DFT results

## pristine Co(0001), surface Co atom (bonded to H and 9 Co; level with the adsorbate-free surface's top heavy atom; one of 2 alike) beside reacted PH3 (split into PH2 (on Co) and H (on Co)), adsorbed at a surface density of 1.19 × 10¹⁴ per cm²
RPBE ΔSCF on r2SCAN+rVV10 geometries results
remark: its lab check passed, but had no case like this; its calibration, in a metal, may not carry over; other products may be lower; about the mean of a spin-split line
Co 2p3/2 binding energy (referenced to the Fermi level, calibrated to one measured line): 778.16 eV